Relaxed structures from a DFT study of C on In's site at the In core of the 90° Shockley partial in InP (F-43m)

They can include metastable forms and reference structures, such as a clean host or a free molecule. Learned potentials proposed many of the starting structures, and made any amorphous part.

The defect in the dipole's cell (CIn287P288, charge +2, net moment 1 μB), relaxed in r2SCAN:
576
Lattice="20.4103 -20.5032 0.021 22.9027 20.5032 -0.0398 0 0 16.707" pbc="T T T"
P 11.418 -10.664 0.025
In 21.089 -9.822 0.004
P 21.135 -7.261 0.007
P 28.308 -7.292 0.006
In 23.546 -6.402 0.004
In 30.702 -6.439 0.029
In 8.985 -6.315 0.02
P 30.78 -3.873 0.015
P 37.694 -3.928 0
P 23.689 -3.841 -0.001
P 8.917 -3.727 0.006
In 3.968 -2.974 0.006
In 18.919 -2.978 -0.003
In 26.099 -2.97 -0.007
P 36.882 2.94 -0.009
P 22.059 2.988 -0.01
P 15.019 3.086 0.042
In 10.309 3.807 -0.001
In 17.39 3.914 0.015
In 24.484 3.864 -0.011
P 17.441 6.448 0.019
P 24.601 6.421 -0.003
P 31.883 6.36 0.04
In 12.661 7.247 -0.001
In 19.836 7.289 0.002
In 27.024 7.273 0.002
In 34.307 7.252 -0.005
P 12.649 9.781 -0.003
P 19.842 9.837 0.009
P 27.065 9.84 -0.004
In 15.043 10.624 0.041
In 22.239 10.699 -0.007
In 29.485 10.706 0.008
P 22.188 13.257 -0.014
P 29.472 13.283 -0.014
In 17.391 14.027 -0.001
In 24.592 14.111 -0.021
In 19.64 17.496 -0.034
In 31.865 3.779 0.114
P 15.006 13.171 0.093
In 14.555 0.579 0.216
In 33.183 -3.089 0.292
P 33.931 -0.615 0.903
In 12.092 0.62 1.499
P 36.007 -0.625 1.74
P 12.743 -3.68 1.922
In 12.667 -6.275 2.028
P 30.036 -0.501 2.011
P 22.922 -0.427 2.041
In 25.372 0.439 1.988
In 40.873 0.457 2.015
In 9.086 7.242 2.026
In 23.229 17.519 2.044
P 22.882 20.07 1.995
P 17.634 -17.497 2.081
In 20.046 -16.642 2.079
P 19.918 -14.087 2.089
P 27.086 -14.041 2.066
In 15.03 -13.257 2.1
In 22.324 -13.238 2.084
P 15.034 -10.674 2.098
P 22.286 -10.681 2.09
P 29.463 -10.716 2.077
In 31.861 -9.9 2.097
In 10.214 -9.758 2.114
In 17.463 -9.817 2.096
In 24.687 -9.825 2.086
P 31.846 -7.365 2.099
P 24.719 -7.27 2.092
P 10.235 -7.163 2.103
P 17.511 -7.247 2.098
In 19.942 -6.402 2.096
In 27.122 -6.435 2.088
P 27.221 -3.874 2.082
P 5.241 -3.806 2.098
P 20.09 -3.839 2.095
In 36.514 -3.138 2.103
In 22.519 -2.971 2.084
In 29.617 -3.044 2.097
In 7.662 -2.91 2.129
In 15.276 -2.934 2.069
P 15.916 -0.453 2.116
P 7.301 -0.362 2.132
In 4.822 0.436 2.073
In 18.284 0.433 2.106
P 4.392 2.974 2.064
P 11.442 3.031 2.1
P 18.515 2.986 2.095
P 25.704 2.987 2.063
In 35.546 3.722 2.079
In 28.161 3.822 2.074
In 6.729 3.931 2.054
In 20.91 3.861 2.09
In 13.798 3.96 2.087
P 35.509 6.322 2.07
P 21.009 6.416 2.091
P 28.243 6.392 2.083
P 13.851 6.484 2.103
In 30.676 7.241 2.131
In 16.257 7.276 2.109
In 23.411 7.285 2.088
P 16.25 9.817 2.125
P 23.441 9.844 2.084
P 30.707 9.827 2.095
In 18.642 10.671 2.1
In 25.852 10.703 2.082
P 18.589 13.222 2.097
P 25.821 13.267 2.07
In 20.976 14.093 2.077
In 28.236 14.132 2.075
P 20.843 16.65 2.056
In 34.226 -6.538 2.227
P 33.032 2.883 2.252
P 34.166 -4 2.413
In 32.342 0.414 2.65
P 12.336 -0.452 3.837
P 39.588 -0.426 4.039
In 28.81 0.421 4.045
In 37.099 0.435 3.987
In 11.632 -2.909 4.104
P 3.556 -0.446 4.108
P 26.418 -0.446 4.139
In 1.145 0.438 4.117
P 14.94 2.977 4.14
P 36.859 2.979 4.147
P 7.873 3.134 4.144
In 39.298 3.854 4.127
P 10.269 6.488 4.142
P 24.444 16.653 4.134
In 19.642 17.535 4.13
P 21.226 -17.517 4.172
In 23.617 -16.653 4.174
P 16.277 -14.085 4.187
P 23.51 -14.103 4.175
In 18.702 -13.236 4.179
In 25.898 -13.236 4.175
P 11.419 -10.674 4.193
P 18.674 -10.672 4.186
P 25.857 -10.693 4.178
In 28.259 -9.884 4.166
In 13.829 -9.754 4.176
In 21.092 -9.826 4.183
P 21.131 -7.264 4.186
P 28.254 -7.343 4.177
P 13.852 -7.163 4.156
In 30.662 -6.593 4.192
In 16.31 -6.371 4.189
In 23.543 -6.408 4.182
In 9.026 -6.247 4.195
P 30.639 -4.071 4.169
P 37.707 -3.894 4.204
P 16.432 -3.808 4.194
P 23.673 -3.848 4.179
P 9.064 -3.635 4.191
In 3.944 -2.991 4.173
In 18.9 -2.97 4.184
In 26.086 -2.998 4.172
P 19.379 -0.44 4.221
In 14.725 0.413 4.177
In 21.805 0.438 4.175
P 29.349 2.942 4.187
P 22.094 2.989 4.17
In 17.331 3.844 4.173
In 24.512 3.857 4.159
In 10.265 3.959 4.176
P 17.418 6.397 4.19
P 24.619 6.419 4.168
P 31.877 6.352 4.243
In 34.308 7.239 4.163
In 12.664 7.307 4.184
In 19.815 7.259 4.179
In 27.038 7.28 4.168
P 12.648 9.838 4.184
P 19.833 9.813 4.182
P 27.08 9.85 4.165
In 15.057 10.628 4.219
In 22.23 10.682 4.173
In 29.501 10.728 4.175
P 22.179 13.24 4.164
P 29.509 13.313 4.157
In 17.399 14.054 4.191
In 24.58 14.096 4.155
In 8.315 0.619 4.293
In 31.846 3.77 4.333
P 15.031 13.163 4.27
In 32.924 -3.122 4.492
P 32.243 -0.634 5.131
In 10.793 0.585 5.526
P 30.163 -0.638 5.954
P 36.13 -0.494 6.131
In 40.832 0.442 6.137
In 29.582 -3.135 6.247
In 7.608 -2.933 6.245
P 6.964 -0.443 6.207
In 4.602 0.428 6.246
P 4.371 2.983 6.247
P 11.45 2.999 6.22
In 6.728 3.906 6.249
In 13.83 3.876 6.224
P 13.845 6.423 6.247
In 9.059 7.298 6.228
P 25.801 13.241 6.242
In 20.975 14.1 6.248
In 28.213 14.096 6.237
P 20.836 16.659 6.222
In 23.223 17.526 6.218
P 22.87 20.079 6.17
P 17.608 -17.508 6.26
In 20.026 -16.654 6.265
P 19.91 -14.097 6.271
P 27.082 -14.056 6.277
In 15.067 -13.193 6.276
In 22.319 -13.249 6.272
P 22.284 -10.691 6.273
P 29.455 -10.671 6.27
P 15.037 -10.616 6.279
In 31.858 -9.865 6.295
In 10.213 -9.773 6.28
In 17.472 -9.799 6.275
In 24.686 -9.838 6.275
P 24.71 -7.284 6.273
P 31.848 -7.33 6.305
P 10.23 -7.184 6.276
P 17.511 -7.235 6.281
In 27.118 -6.474 6.279
In 19.942 -6.396 6.276
In 12.667 -6.302 6.279
P 5.201 -3.851 6.253
P 27.191 -3.916 6.27
P 20.082 -3.837 6.28
P 12.74 -3.714 6.293
In 22.514 -2.976 6.272
In 36.509 -3.042 6.276
In 15.251 -2.941 6.306
P 22.909 -0.433 6.294
In 18.17 0.439 6.29
In 25.331 0.452 6.263
P 18.5 2.984 6.261
P 25.679 2.996 6.265
In 20.907 3.848 6.254
In 28.122 3.848 6.251
In 35.642 3.851 6.278
P 21.007 6.406 6.264
P 28.229 6.409 6.266
P 35.558 6.414 6.255
In 16.241 7.261 6.274
In 23.412 7.269 6.256
In 30.661 7.26 6.308
P 16.246 9.805 6.303
P 23.436 9.829 6.259
P 30.699 9.835 6.27
In 18.641 10.657 6.269
In 25.846 10.679 6.254
P 18.596 13.207 6.268
In 34.239 -6.52 6.372
P 15.725 -0.409 6.354
P 33.222 2.944 6.431
P 34.192 -3.978 6.488
In 33.845 0.466 6.818
P 10.445 -0.527 7.851
In 29.118 0.431 8.197
In 37.367 0.408 8.168
P 8.853 -3.831 8.344
In 3.954 -2.99 8.343
In 26.101 -2.974 8.35
In 11.275 -2.931 8.294
P 26.627 -0.442 8.269
P 39.759 -0.446 8.272
In 1.117 0.43 8.341
In 8.121 0.422 8.274
P 36.882 2.941 8.346
P 7.938 2.985 8.293
P 29.388 2.972 8.316
P 15.039 3.146 8.334
In 10.271 3.95 8.268
In 17.416 3.937 8.349
In 39.294 3.863 8.323
P 10.263 6.47 8.308
In 12.667 7.275 8.324
In 34.308 7.257 8.348
P 12.654 9.807 8.345
P 27.049 9.819 8.35
In 22.241 10.698 8.347
P 29.434 13.236 8.334
P 22.182 13.254 8.339
In 24.585 14.102 8.329
P 24.45 16.66 8.307
In 19.643 17.499 8.32
P 21.231 -17.519 8.356
In 23.626 -16.656 8.364
P 16.279 -14.078 8.362
P 23.524 -14.101 8.364
In 18.701 -13.231 8.361
In 25.912 -13.221 8.372
P 11.416 -10.658 8.378
P 18.674 -10.669 8.362
P 25.885 -10.673 8.368
In 28.294 -9.856 8.382
In 21.09 -9.822 8.36
In 13.825 -9.745 8.382
P 21.136 -7.261 8.362
P 28.312 -7.297 8.373
P 13.851 -7.151 8.396
In 8.942 -6.388 8.361
In 16.311 -6.373 8.377
In 23.548 -6.403 8.361
In 30.705 -6.442 8.389
P 30.782 -3.875 8.37
P 37.696 -3.923 8.353
P 16.437 -3.811 8.398
P 23.69 -3.842 8.356
In 18.898 -2.976 8.376
P 3.55 -0.445 8.386
P 19.265 -0.433 8.412
In 21.703 0.439 8.367
In 14.717 0.625 8.441
P 22.051 2.984 8.361
In 24.477 3.857 8.351
P 24.592 6.413 8.355
P 31.884 6.361 8.394
P 17.454 6.468 8.362
In 19.848 7.297 8.353
In 27.015 7.257 8.358
P 19.845 9.843 8.362
In 15.049 10.64 8.39
In 29.468 10.672 8.361
P 15.009 13.185 8.446
In 17.396 14.034 8.353
In 31.867 3.779 8.467
In 33.185 -3.089 8.647
In 12.07 0.872 9.067
P 33.935 -0.615 9.255
P 36.01 -0.628 10.094
P 11.45 3.008 10.319
P 17.63 -17.501 10.44
In 20.04 -16.644 10.444
P 19.915 -14.091 10.446
P 27.112 -14.109 10.445
In 22.319 -13.238 10.444
P 22.287 -10.684 10.445
In 24.687 -9.826 10.449
P 24.722 -7.273 10.446
In 27.125 -6.438 10.45
P 27.227 -3.879 10.437
P 5.203 -3.838 10.443
In 22.519 -2.975 10.441
P 30.045 -0.504 10.363
P 22.917 -0.432 10.425
In 25.368 0.438 10.352
In 40.859 0.453 10.388
P 4.428 2.97 10.423
P 25.7 2.984 10.424
In 35.545 3.725 10.434
In 6.804 3.849 10.391
In 28.159 3.819 10.43
In 13.789 3.984 10.374
P 35.507 6.325 10.424
P 28.241 6.388 10.439
P 13.844 6.5 10.432
In 16.254 7.279 10.448
In 23.396 7.272 10.445
P 23.428 9.832 10.44
In 25.84 10.686 10.436
P 25.801 13.248 10.423
In 20.973 14.089 10.432
In 28.215 14.102 10.424
P 20.84 16.646 10.411
In 23.226 17.512 10.398
P 22.862 20.061 10.391
In 15.027 -13.253 10.452
P 29.47 -10.752 10.466
P 15.031 -10.668 10.452
In 31.864 -9.918 10.459
In 10.216 -9.761 10.471
In 17.462 -9.817 10.453
P 31.847 -7.38 10.458
P 10.223 -7.166 10.457
P 17.512 -7.248 10.461
In 19.943 -6.405 10.452
In 12.621 -6.172 10.461
P 20.09 -3.844 10.457
P 12.624 -3.516 10.464
In 36.514 -3.143 10.458
In 7.623 -2.978 10.452
In 29.622 -3.047 10.453
In 15.195 -2.905 10.454
P 7.259 -0.43 10.491
In 4.784 0.427 10.455
In 18.113 0.443 10.521
P 18.465 2.985 10.459
In 20.878 3.849 10.453
P 20.99 6.406 10.45
In 9.106 7.198 10.45
In 30.675 7.237 10.487
P 16.247 9.818 10.475
P 30.706 9.822 10.451
In 18.639 10.67 10.452
P 18.586 13.22 10.452
In 34.225 -6.544 10.584
P 15.648 -0.383 10.584
P 33.033 2.884 10.606
P 34.166 -4.005 10.768
In 32.35 0.414 11.004
In 37.088 0.43 12.344
P 39.573 -0.435 12.404
In 28.821 0.422 12.395
P 21.246 -17.518 12.526
In 23.641 -16.657 12.523
P 16.275 -14.094 12.533
P 23.513 -14.108 12.53
In 25.905 -13.256 12.523
In 18.696 -13.242 12.532
P 18.675 -10.681 12.534
P 25.862 -10.709 12.532
In 28.264 -9.899 12.537
In 21.09 -9.83 12.533
In 13.826 -9.75 12.526
P 28.255 -7.357 12.538
P 21.139 -7.272 12.534
P 13.853 -7.153 12.512
In 30.662 -6.602 12.549
In 16.309 -6.354 12.543
In 23.546 -6.409 12.531
In 9.005 -6.288 12.547
P 30.64 -4.079 12.525
P 23.683 -3.853 12.526
P 16.416 -3.787 12.541
P 8.979 -3.688 12.547
In 3.942 -3.006 12.528
In 18.889 -2.972 12.536
In 26.091 -2.998 12.521
P 3.578 -0.458 12.506
P 26.433 -0.449 12.488
In 1.159 0.436 12.496
In 21.74 0.435 12.529
In 8.547 0.502 12.51
P 29.353 2.942 12.541
P 7.973 2.99 12.5
P 14.845 3.04 12.492
P 22.067 2.981 12.528
P 36.854 2.974 12.502
In 10.382 3.712 12.54
In 17.287 3.847 12.536
In 24.493 3.849 12.514
In 39.292 3.847 12.481
P 10.32 6.29 12.526
P 17.387 6.397 12.545
P 24.607 6.411 12.524
In 34.308 7.241 12.519
In 12.664 7.253 12.546
In 19.794 7.251 12.537
In 27.028 7.271 12.523
P 12.641 9.79 12.544
P 19.821 9.805 12.538
P 27.07 9.84 12.521
In 22.22 10.675 12.53
In 29.491 10.714 12.53
P 22.173 13.233 12.52
P 29.487 13.296 12.512
In 17.39 14.04 12.547
In 24.576 14.089 12.512
P 24.441 16.646 12.491
In 19.638 17.526 12.487
P 11.417 -10.67 12.553
P 37.703 -3.906 12.56
P 19.286 -0.432 12.588
In 14.288 0.552 12.579
P 31.878 6.353 12.599
In 15.047 10.602 12.576
P 15.023 13.141 12.626
In 11.406 -2.668 12.662
In 31.848 3.772 12.688
In 32.924 -3.128 12.847
P 11.38 0.017 13.008
P 32.247 -0.638 13.484
P 30.167 -0.639 14.306
P 36.122 -0.502 14.487
P 7.232 -0.418 14.517
In 40.829 0.439 14.493
P 22.868 20.073 14.53
P 17.611 -17.511 14.61
In 20.03 -16.657 14.612
P 19.905 -14.1 14.621
P 27.109 -14.087 14.606
In 15.069 -13.21 14.621
In 22.312 -13.249 14.619
P 22.279 -10.693 14.623
P 29.469 -10.736 14.619
P 15.047 -10.639 14.611
In 10.213 -9.769 14.643
In 17.476 -9.807 14.62
In 24.678 -9.835 14.615
P 24.708 -7.283 14.622
P 10.226 -7.175 14.636
P 17.526 -7.245 14.613
In 27.113 -6.467 14.626
In 19.953 -6.403 14.619
In 12.658 -6.298 14.619
P 27.19 -3.912 14.621
P 5.201 -3.838 14.62
P 20.096 -3.847 14.613
P 12.746 -3.7 14.601
In 29.582 -3.135 14.597
In 7.608 -2.958 14.614
In 22.522 -2.981 14.614
In 36.505 -3.05 14.631
In 15.239 -2.894 14.642
P 22.918 -0.439 14.608
In 4.779 0.437 14.551
In 18.003 0.442 14.629
In 25.336 0.453 14.599
P 4.425 2.978 14.583
P 18.452 2.976 14.615
P 25.681 2.996 14.611
In 20.873 3.839 14.608
In 35.639 3.848 14.632
In 6.792 3.875 14.583
In 28.123 3.851 14.601
P 13.795 6.336 14.629
P 20.991 6.399 14.618
P 28.23 6.412 14.619
P 35.557 6.41 14.608
In 9.104 7.218 14.575
In 16.2 7.21 14.645
In 23.4 7.265 14.61
P 23.434 9.827 14.614
P 30.699 9.841 14.626
In 18.62 10.634 14.626
In 25.846 10.683 14.61
P 18.587 13.189 14.624
P 25.808 13.247 14.599
In 20.967 14.089 14.604
In 28.222 14.104 14.599
P 20.836 16.651 14.578
In 23.224 17.52 14.576
In 31.858 -9.889 14.651
P 31.845 -7.351 14.66
In 34.235 -6.534 14.727
P 15.479 -0.336 14.692
C 11.235 0.728 14.682
P 11.409 2.564 14.68
In 13.791 3.771 14.666
In 30.661 7.264 14.664
P 16.224 9.764 14.662
P 34.189 -3.99 14.843
P 33.219 2.941 14.785
In 33.841 0.464 15.175
P 10.708 -0.197 16.149
In 29.117 0.431 16.546
In 37.362 0.406 16.519
In 11.341 -2.811 16.55
P 39.752 -0.45 16.623
P 26.627 -0.44 16.612
In 8.249 0.506 16.646
P 21.244 -17.519 16.694
In 23.639 -16.658 16.695
P 16.279 -14.081 16.714
P 23.523 -14.102 16.701
In 18.701 -13.232 16.712
In 25.905 -13.213 16.682
P 18.673 -10.67 16.713
P 25.881 -10.666 16.7
In 13.84 -9.788 16.71
In 28.29 -9.85 16.7
P 13.888 -7.211 16.685
In 16.33 -6.381 16.701
P 16.468 -3.82 16.691
P 3.641 -0.421 16.673
P 19.295 -0.436 16.659
In 1.177 0.433 16.659
In 21.722 0.442 16.668
P 7.913 3.028 16.69
P 29.388 2.973 16.667
In 39.295 3.861 16.673
P 10.287 6.357 16.652
P 24.463 16.671 16.666
